crystal, symmetry, functional, DOS within ~0.2 eV of EF [states/eV per atom], electron spin polarization in an energy window around EF [%], largest atomic spin magnetic moment [μB]
CuFeNi4, #47, PBEsol, 1.227, -62.71, 2.639